Task: estimate the r²SCAN on r²SCAN+rVV10 geometries result for a C atom (in a molecule with no bond to the surface; bonded to 3 H and N; one of 4 alike) of intact adsorbed Hf(NEtMe)4 on amorphous SiO2 surface with Si-CH3 species at an areal density of 4.1 nm⁻² (coverage 0.69 per nm²) (remark: one small patch, and a learned potential made the glass).
Answer: Bader charge of C (ground state) 0.42 e, Bader charge of C (with the core hole, counting its charge) -0.76 e, adsorbate's gain of Bader electrons with the core hole (which overstates the charge transfer) 0.04 and range of the initial-state C 1s shifts over the like atoms (highest less lowest) 0.28 eV